Computed values

Compound	Symmetry	Functional	Modulus of rigidity (G) [GPa]	Young's modulus E [GPa]
ThYAsTe2	P2_1/m	r2SCAN+rVV10	19	47
VCuO4	Imma	r2SCAN+U	50	126